DFT results

trigonal MgHgZn2Se4 (P3m1, trigonal) by BEEF-vdW -> mean atomic volume 26.7 A^3/atom
cubic LaZr3N4 (Pm-3m, cubic) by DFT-r2SCAN -> mean atomic volume 13.6 A^3/atom
orthorhombic InAlN2 (Pmn21, orthorhombic), +1.6% [010] uniaxial strain by DFT-PBEsol -> mean atomic volume 12.8 A^3/atom
monoclinic Li2MgSnTe4 (P2/m, monoclinic) by HISS -> mean atomic volume 26.5 A^3/atom